Task: estimate the PBEsol on HSE06 geometries result for nickel on the aluminum site (Ni_Al) in wurtzite aluminum nitride (space group P6₃mc) (charge -2, spin 1/2, about Cs symmetry, nucleus: Al with 4 N at 1.82 to 1.91 Å, 3.17 Å from the atom with the most spin).
Answer: aluminum-27 nuclear quadrupole coupling eQV_zz/h -5.76 MHz and spin-up minus spin-down electron count in the atom's Voronoi cell 0.002 electrons